Calculated properties

Q: What does r2SCAN give for Co3Se4 in C2/m?
A: The density of states within about 0.2 eV of the Fermi level is 0.487 states/eV per atom, the spin polarisation near the Fermi level is -8.97 % and the largest spin moment on one atom is 1.200 μB.

Task: estimate the rev-vdW-DF2 result for monoclinic CGeSiSn in Pm (-1.5% (010) biaxial strain).
Answer: density of states within about 0.2 eV of the Fermi level 0.322 states/eV per atom

Q: What does r2SCAN+D3(BJ) give for rock-salt indium monoselenide in Fm-3m?
A: The density of states within about 0.2 eV of the Fermi level is 0.476 states/eV per atom and the mean Fermi velocity is 8.569 10⁵ m/s.

Task: estimate the PBEsol result for WVP2Cl2 in P-6m2.
Answer: density of states within about 0.2 eV of the Fermi level 0.730 states/eV per atom

Q: What does PBEsol give for TaNbCr4 in F-43m (-1% biaxial strain in the (001) plane)?
A: The density of states within about 0.2 eV of the Fermi level is 1.024 states/eV per atom, the energy relative to the unstrained cell is 2.678 meV/atom and the mean in-plane stress, positive in tension is -3.149 GPa.

Q: What does vdW-DF give for trigonal Hf2S5TeZr in P3m1 (+2.4% (0001) biaxial strain) (remark: doubtful)?
A: The density of states within about 0.2 eV of the Fermi level is 0.126 states/eV per atom.

Task: estimate the optB86b-vdW result for hexagonal GaTe in P63/mmc.
Answer: density of states within about 0.2 eV of the Fermi level 0.018 states/eV per atom

Q: What does LDA give for B2 AuCd in Pm-3m (-0.5% biaxial strain in the (110) plane)?
A: The density of states within about 0.2 eV of the Fermi level is 0.231 states/eV per atom, the mean Fermi velocity is 15.60 10⁵ m/s, the energy relative to the unstrained cell is 0.610 meV/atom and the mean in-plane stress, positive in tension is -1.145 GPa.

Q: What does AM05 give for cubic Hf3N4Ti in Pm-3m ([111] axis strained uniaxially by +1%)?
A: The density of states within about 0.2 eV of the Fermi level is 0.384 states/eV per atom.

Task: estimate the rSCAN result for tetragonal BiPb in P4/mmm.
Answer: density of states within about 0.2 eV of the Fermi level 0.494 states/eV per atom and mean Fermi velocity 11.67 10⁵ m/s

Q: What does PBEsol give for hexagonal HfNb3 in P-6m2?
A: The density of states within about 0.2 eV of the Fermi level is 1.347 states/eV per atom and the mean Fermi velocity is 3.773 10⁵ m/s.

Task: estimate the PBE result for hexagonal Pt2Si3 in P6_3/mmc (+2% [1-100] uniaxial strain, lateral dimensions fixed).
Answer: density of states within about 0.2 eV of the Fermi level 0.316 states/eV per atom, energy relative to the unstrained cell 4.002 meV/atom and uniaxial stress, positive in tension 3.917 GPa

Q: What does PBEsol give for orthorhombic HfSi4Ta2Ti in Pmmm (external pressure of 5 GPa)?
A: The density of states within about 0.2 eV of the Fermi level is 0.469 states/eV per atom.

Q: What does PBE give for cubic Al3Co in Pm-3m ([111] axis strained uniaxially by +3%)?
A: The density of states within about 0.2 eV of the Fermi level is 0.384 states/eV per atom, the energy relative to the unstrained cell is 5.740 meV/atom and the uniaxial stress, positive in tension is 4.171 GPa.

Task: estimate the LDA result for hexagonal Ag3Cu3Ni2 in P-6m2.
Answer: density of states within about 0.2 eV of the Fermi level 0.509 states/eV per atom

Task: estimate the LDA (VWN) result for cubic CdZn in Fd-3m.
Answer: density of states within about 0.2 eV of the Fermi level 0.362 states/eV per atom and mean Fermi velocity 15.21 10⁵ m/s

Q: What does r2SCAN give for B2 HgLu?
A: The density of states within about 0.2 eV of the Fermi level is 0.554 states/eV per atom and the mean Fermi velocity is 6.553 10⁵ m/s.

Q: What does PBEsol give for orthorhombic AgCa2Sn in Amm2 (-2.4% [001] uniaxial strain, lateral dimensions fixed)?
A: The density of states within about 0.2 eV of the Fermi level is 0.503 states/eV per atom and the uniaxial stress, positive in tension is -2.179 GPa.

Task: estimate the r2SCAN result for tetragonal Al6TaW in P4/mmm.
Answer: density of states within about 0.2 eV of the Fermi level 0.536 states/eV per atom

Task: estimate the r2SCAN result for cubic In2NaSr in Fm-3m ([110] axis strained uniaxially by -2.4%).
Answer: density of states within about 0.2 eV of the Fermi level 0.443 states/eV per atom, mean Fermi velocity 8.686 10⁵ m/s, energy relative to the unstrained cell 1.913 meV/atom and uniaxial stress, positive in tension -0.718 GPa

Q: What does PBEsol give for tetragonal Ba2NbO6Sn in P4/mmm (remark: doubtful)?
A: The density of states within about 0.2 eV of the Fermi level is 0.136 states/eV per atom.

Q: What does PBEsol give for rhombohedral Hf4N5Zr in R-3m?
A: The density of states within about 0.2 eV of the Fermi level is 0.315 states/eV per atom.

Task: estimate the r2SCAN result for ScGaN2 in P4/mmm (on the lattice of ScInN2) (remark: doubtful).
Answer: density of states within about 0.2 eV of the Fermi level 0.043 states/eV per atom

Task: estimate the LDA result for trigonal Ag3In in P-3m1 (+2.4% (0001) biaxial strain).
Answer: density of states within about 0.2 eV of the Fermi level 0.291 states/eV per atom and mean in-plane stress, positive in tension 3.767 GPa